DFT results

r2SCAN+rVV10 gives hexagonal Sr$_3$Ca$_2$As$_3$ (space group P6$_3$/mcm) (elements: Ca and Sr) an energy of the cheapest swap of Ca and Sr of -0.04 eV.